[MACE-MPA-0 (machine-learned potential)] CuBiO2 in P4mm, tetragonal: VRH shear modulus G = 20.89 GPa, VRH Young's modulus = 54.90 GPa, elastic tensor component C11 = 146.6 GPa, elastic tensor component C12 = 90.64 GPa, elastic tensor component C13 = 22.55 GPa, elastic tensor component C33 = 33.00 GPa
[GGA-PBEsol] In2GaP2As in P3m1, trigonal: VRH shear modulus G = 33.36 GPa, VRH Young's modulus = 85.61 GPa, elastic tensor component C11 = 114.1 GPa, elastic tensor component C12 = 42.32 GPa, elastic tensor component C13 = 37.10 GPa, elastic tensor component C33 = 132.1 GPa
[PET-OMAD-S (machine-learned potential)] Ru3Cu in Pmm2, orthorhombic: VRH shear modulus G = 118.8 GPa, VRH Young's modulus = 311.8 GPa, Poisson's ratio (Voigt–Reuss–Hill average) = 0.312, longitudinal acoustic velocity (polycrystalline average) = 6.085 km s⁻¹, transverse acoustic velocity vT in polycrystalline form = 3.178 km s⁻¹, Debye temperature from elastic constants = 450.8 K
[PET-OMat-S (machine-learned potential)] ScN in Fm-3m, cubic, in the TiN lattice: VRH shear modulus G = 233.8 GPa, VRH Young's modulus = 584.2 GPa, elastic tensor component C11 = 828.6 GPa, elastic tensor component C12 = 167.6 GPa, elastic tensor component C44 = 185.0 GPa, Poisson's ratio (Voigt–Reuss–Hill average) = 0.249
[PET-OMAD-S (machine-learned potential)] SbSe3 in P4/mmm, tetragonal: VRH shear modulus G = 23.32 GPa, VRH Young's modulus = 63.35 GPa, elastic tensor component C11 = 142.9 GPa, elastic tensor component C12 = 38.32 GPa, elastic tensor component C13 = 37.41 GPa, elastic tensor component C33 = 159.2 GPa
[GGA-PBEsol] Cd3Mg3S5Se in Pmm2, orthorhombic: VRH shear modulus G = 42.62 GPa, VRH Young's modulus = 108.3 GPa, Poisson's ratio (Voigt–Reuss–Hill average) = 0.270, longitudinal acoustic velocity (polycrystalline average) = 5.364 km s⁻¹, transverse acoustic velocity vT in polycrystalline form = 3.010 km s⁻¹
[PET-OMat-S (machine-learned potential)] In2AgSn in P4/mmm: VRH shear modulus G = 8.18 GPa, VRH Young's modulus = 23.17 GPa, elastic tensor component C11 = 68.46 GPa, elastic tensor component C12 = 32.56 GPa, elastic tensor component C13 = 34.15 GPa, elastic tensor component C33 = 72.94 GPa
[PET-OMat-S (machine-learned potential)] CoNiRu in Imm2, orthorhombic: VRH shear modulus G = 119.7 GPa, VRH Young's modulus = 300.3 GPa, Poisson's ratio (Voigt–Reuss–Hill average) = 0.254, longitudinal acoustic velocity (polycrystalline average) = 5.904 km s⁻¹, transverse acoustic velocity vT in polycrystalline form = 3.389 km s⁻¹, Debye temperature from elastic constants = 494.9 K
[MACE-MPA-0 (machine-learned potential)] BaAl2SnO6 in P4/mmm: VRH shear modulus G = 36.84 GPa, VRH Young's modulus = 102.8 GPa, elastic tensor component C11 = 193.7 GPa, elastic tensor component C12 = 177.7 GPa, elastic tensor component C13 = 112.8 GPa, elastic tensor component C33 = 280.0 GPa
[PET-OMat-S (machine-learned potential)] ordered In0.2Ga0.8P in R3m, rhombohedral: VRH shear modulus G = 43.65 GPa, VRH Young's modulus = 108.7 GPa, elastic tensor component C11 = 134.4 GPa, elastic tensor component C12 = 41.40 GPa, elastic tensor component C13 = 34.49 GPa, elastic tensor component C33 = 151.8 GPa
[SevenNet-0+D3(BJ) (machine-learned potential)] MgB2F8 in P-3m1, trigonal: VRH shear modulus G = 19.91 GPa, VRH Young's modulus = 48.01 GPa, elastic tensor component C11 = 93.17 GPa, elastic tensor component C12 = 30.47 GPa, elastic tensor component C13 = 18.00 GPa, elastic tensor component C33 = 16.97 GPa
[PET-MAD-S 1.6 (machine-learned potential)] Pb2SnCd2S5 in R3m: VRH shear modulus G = 23.75 GPa, VRH Young's modulus = 63.33 GPa, elastic tensor component C11 = 90.28 GPa, elastic tensor component C12 = 50.43 GPa, elastic tensor component C13 = 48.80 GPa, elastic tensor component C33 = 94.39 GPa
[PET-OMat-S+D3(BJ) (machine-learned potential)] A-type Lu2O3 in P-3m1: VRH shear modulus G = 53.45 GPa, VRH Young's modulus = 144.6 GPa, elastic tensor component C11 = 284.9 GPa, elastic tensor component C12 = 162.6 GPa, elastic tensor component C13 = 112.5 GPa, elastic tensor component C33 = 188.2 GPa [measured: Lu2O3 (Ia-3): Young's modulus 200 GPa (ceramic); Lu2O3 (Mn2O3 type, Ia-3): shear modulus 69.31 GPa (polycrystal, 293 K, 96% dense, resonance)]
[MACE-MPA-0 (machine-learned potential)] Rb3Sr in Pm-3m, cubic: VRH shear modulus G = 1.50 GPa, VRH Young's modulus = 3.89 GPa, elastic tensor component C11 = 4.49 GPa, elastic tensor component C12 = 2.63 GPa, elastic tensor component C44 = 2.06 GPa, Poisson's ratio (Voigt–Reuss–Hill average) = 0.300
[MACE-MPA-0 (machine-learned potential)] TaMoIr2 in P4/mmm, tetragonal: VRH shear modulus G = 136.2 GPa, VRH Young's modulus = 356.0 GPa, elastic tensor component C11 = 531.5 GPa, elastic tensor component C12 = 158.2 GPa, elastic tensor component C13 = 220.6 GPa, elastic tensor component C33 = 504.9 GPa
[PET-MAD-S 1.6+D3(BJ) (machine-learned potential)] ordered Ge0.2Si0.8C in I-4m2, tetragonal: VRH shear modulus G = 173.2 GPa, VRH Young's modulus = 405.6 GPa, elastic tensor component C11 = 473.7 GPa, elastic tensor component C12 = 17.19 GPa, elastic tensor component C13 = 128.3 GPa, elastic tensor component C33 = 355.0 GPa